Computed values

We ran HSE06 on Ti substituting for Zr paired with an O-site vacancy (Ti(Zr)–V(O)) in monoclinic zirconia [No. 14] (charge-state-specific ground-state geometry) (remark: the supercell may bias an open shell's anisotropy; not checked against measurements) and found that its ε(+2/+1) − E_VBM at ΔV/V = -1.5% (hydrostatic) is 3.235 eV, its ε(+2/+1) − E_VBM at ΔV/V = +1.5% (hydrostatic) is 3.201 eV, its defect level E(+2/+1) − Ev, (001) biaxial strain of -2% is 3.361 eV, its defect level E(+2/+1) − Ev, (001) biaxial strain of +2% is 3.164 eV, its ε(+2/+1) − E_VBM under [100] uniaxial stress at -1% strain is 3.237 eV and its ε(+2/+1) − E_VBM under [100] uniaxial stress at +1% strain is 3.181 eV.

When Cl on C's site next to a vacancy of Si in 4H-SiC [P63mc] (in its lowest form at each charge) is calculated with HSE06 (remark: the spin is unsure; its two charges lie on unlike sites or axes; not checked against measurements), the ε(+1/0) − E_VBM at ΔV/V = -1.5% (hydrostatic) is 1.534 eV, the ε(+1/0) − E_VBM at ΔV/V = +1.5% (hydrostatic) is 1.525 eV, the defect level E(+1/0) − Ev, (001) biaxial strain of -2% is 1.384 eV, the defect level E(+1/0) − Ev, (001) biaxial strain of +2% is 1.470 eV, the Fermi level above EV at which the stable charge state changes between +1 and 0, for the lowest-energy defect orientation at -1% strain under uniaxial stress along [100] is 1.443 eV and the Fermi level above EV at which the stable charge state changes between +1 and 0, for the lowest-energy defect orientation at +1% strain under uniaxial stress along [100] is 1.497 eV.

When S substituting for As paired with H at an interstitial site (S(As)–H(i)) in CuAu-I ordered In0.5Ga0.5As [No. 115] (ordered alloy, ground-state structure in each charge state) is calculated with HSE06 (remark: the pair may not be bound; not checked against measurements), the ε(+2/0) − E_VBM at ΔV/V = -1.5% (hydrostatic) is 0.258 eV, the ε(+2/0) − E_VBM at ΔV/V = +1.5% (hydrostatic) is 0.320 eV, the defect level E(+2/0) − Ev, (001) biaxial strain of -2% is 0.178 eV, the defect level E(+2/0) − Ev, (001) biaxial strain of +2% is 0.365 eV, the Fermi level above EV at which the stable charge state changes between +2 and 0, for the lowest-energy defect orientation at -1% strain under uniaxial stress along [100], indexed on the tetragonal cell is 0.226 eV and the Fermi level above EV at which the stable charge state changes between +2 and 0, for the lowest-energy defect orientation at +1% strain under uniaxial stress along [100], indexed on the tetragonal cell is 0.283 eV.

We ran HSE06 on Rh substituting for Mg (Rh(Mg)) in B1 magnesium oxide (charge-state-specific ground-state geometry) (remark: the supercell may bias an open shell's anisotropy; not checked against measurements) and found that its ε(0/-1) − E_VBM at ΔV/V = -1.5% (hydrostatic) is 4.524 eV, its ε(0/-1) − E_VBM at ΔV/V = +1.5% (hydrostatic) is 4.357 eV, its ε(0/-1) − E_VBM at -2% (001) biaxial strain, lowest-energy orientation is 4.705 eV, its ε(0/-1) − E_VBM at +2% (001) biaxial strain, lowest-energy orientation is 4.347 eV, its Fermi level above EV at which the stable charge state changes between 0 and -1, for the lowest-energy defect orientation at -1% strain under uniaxial stress along [110] is 4.482 eV and its Fermi level above EV at which the stable charge state changes between 0 and -1, for the lowest-energy defect orientation at +1% strain under uniaxial stress along [110] is 4.379 eV.

When N on O's site next to interstitial H in rhombohedral LaAlO3 [R-3c] (in its lowest form at each charge) is calculated with HSE06 (remark: rough, as the host's stress is far from linear; the pair may not be bound; not checked against measurements), the ε(0/-2) − E_VBM at ΔV/V = -1.5% (hydrostatic) is 5.180 eV, the ε(0/-2) − E_VBM at ΔV/V = +1.5% (hydrostatic) is 5.095 eV and the defect level E(0/-2) − Ev, (001) biaxial strain of +2% is 5.038 eV.

We ran HSE06 on Pt at an interstitial site (Pt(i)) in cubic gallium arsenide (charge-state-specific ground-state geometry) and found that its ε(+1/0) − E_VBM at ΔV/V = -1.5% (hydrostatic) is 0.202 eV, its ε(+1/0) − E_VBM at ΔV/V = +1.5% (hydrostatic) is 0.251 eV, its ε(+1/0) − E_VBM at -2% (001) biaxial strain, lowest-energy orientation is 0.147 eV, its ε(+1/0) − E_VBM at +2% (001) biaxial strain, lowest-energy orientation is 0.186 eV, its Fermi level above EV at which the stable charge state changes between +1 and 0, for the lowest-energy defect orientation at -1% strain under uniaxial stress along [110] is 0.183 eV and its Fermi level above EV at which the stable charge state changes between +1 and 0, for the lowest-energy defect orientation at +1% strain under uniaxial stress along [110] is 0.224 eV.

We ran HSE06 on C substituting for O paired with Ta substituting for Hf (C(O)–Ta(Hf)) in polar orthorhombic hafnium oxide [No. 29] (charge-state-specific ground-state geometry) (remark: its two charges lie on unlike sites or axes; not checked against measurements) and found that its ε(-1/-3) − E_VBM at ΔV/V = -1.5% (hydrostatic) is 5.435 eV, its ε(-1/-3) − E_VBM at ΔV/V = +1.5% (hydrostatic) is 5.287 eV, its defect level E(-1/-3) − Ev, (001) biaxial strain of -2% is 5.391 eV, its defect level E(-1/-3) − Ev, (001) biaxial strain of +2% is 5.277 eV, its ε(-1/-3) − E_VBM under [100] uniaxial stress at -1% strain is 5.361 eV and its ε(-1/-3) − E_VBM under [100] uniaxial stress at +1% strain is 5.355 eV.

When a S substitutional paired with a Te substitutional (S(Si)–Te(Si)) in diamond cubic silicon (charge-state-specific ground-state geometry) is calculated with HSE06, the ε(+1/0) − E_VBM at ΔV/V = -1.5% (hydrostatic) is 1.049 eV, the ε(+1/0) − E_VBM at ΔV/V = +1.5% (hydrostatic) is 1.086 eV, the ε(+1/0) − E_VBM at -2% (001) biaxial strain, lowest-energy orientation is 0.879 eV and the Fermi level above EV at which the stable charge state changes between +1 and 0, for the lowest-energy defect orientation at -1% strain under uniaxial stress along [110] is 0.991 eV.

We ran HSE06 on F on O's site next to a vacancy of O in ZrSiO4 [I41/amd] (in its lowest form at each charge) (remark: not checked against measurements) and found that its ε(+3/+1) − E_VBM at ΔV/V = -1.5% (hydrostatic) is 3.233 eV, its ε(+3/+1) − E_VBM at ΔV/V = +1.5% (hydrostatic) is 3.401 eV, its defect level E(+3/+1) − Ev, (001) biaxial strain of -2% is 3.176 eV, its defect level E(+3/+1) − Ev, (001) biaxial strain of +2% is 3.428 eV, its Fermi level above EV at which the stable charge state changes between +3 and +1, for the lowest-energy defect orientation at -1% strain under uniaxial stress along [100] is 3.287 eV and its Fermi level above EV at which the stable charge state changes between +3 and +1, for the lowest-energy defect orientation at +1% strain under uniaxial stress along [100] is 3.353 eV.

When a B substitutional paired with a Ge substitutional (B(C)–Ge(C)) in diamond (carbon) (charge-state-specific ground-state geometry) is calculated with HSE06 (remark: the pair may not be bound), the ε(0/-1) − E_VBM at ΔV/V = -1.5% (hydrostatic) is 1.606 eV, the ε(0/-1) − E_VBM at ΔV/V = +1.5% (hydrostatic) is 1.572 eV, the ε(0/-1) − E_VBM at -2% (001) biaxial strain, lowest-energy orientation is 1.514 eV, the ε(0/-1) − E_VBM at +2% (001) biaxial strain, lowest-energy orientation is 1.320 eV, the Fermi level above EV at which the stable charge state changes between 0 and -1, for the lowest-energy defect orientation at -1% strain under uniaxial stress along [110] is 1.593 eV and the Fermi level above EV at which the stable charge state changes between 0 and -1, for the lowest-energy defect orientation at +1% strain under uniaxial stress along [110] is 1.555 eV.

We ran HSE06 on Hf on Y's site next to interstitial O in cubic Y2O3 [Ia-3] (in its lowest form at each charge) (remark: the supercell may bias an open shell's anisotropy; unreliable, as a carrier is only weakly bound; not checked against measurements) and found that its ε(-1/-2) − E_VBM at ΔV/V = -1.5% (hydrostatic) is 5.640 eV, its ε(-1/-2) − E_VBM at ΔV/V = +1.5% (hydrostatic) is 5.537 eV, its ε(-1/-2) − E_VBM at -2% (001) biaxial strain, lowest-energy orientation is 5.637 eV, its ε(-1/-2) − E_VBM at +2% (001) biaxial strain, lowest-energy orientation is 5.485 eV, its Fermi level above EV at which the stable charge state changes between -1 and -2, for the lowest-energy defect orientation at -1% strain under uniaxial stress along [110] is 5.606 eV and its Fermi level above EV at which the stable charge state changes between -1 and -2, for the lowest-energy defect orientation at +1% strain under uniaxial stress along [110] is 5.572 eV.

We ran HSE06 on C substituting for N paired with Mg substituting for Al (C(N)–Mg(Al)) in 2H-aluminum nitride (charge-state-specific ground-state geometry) (remark: the pair may not be bound; not checked against measurements) and found that its ε(-1/-2) − E_VBM at ΔV/V = -1.5% (hydrostatic) is 3.074 eV, its ε(-1/-2) − E_VBM at ΔV/V = +1.5% (hydrostatic) is 3.039 eV, its defect level E(-1/-2) − Ev, (001) biaxial strain of -2% is 3.246 eV, its defect level E(-1/-2) − Ev, (001) biaxial strain of +2% is 2.804 eV, its Fermi level above EV at which the stable charge state changes between -1 and -2, for the lowest-energy defect orientation at -1% strain under uniaxial stress along [100] is 3.099 eV and its Fermi level above EV at which the stable charge state changes between -1 and -2, for the lowest-energy defect orientation at +1% strain under uniaxial stress along [100] is 3.013 eV.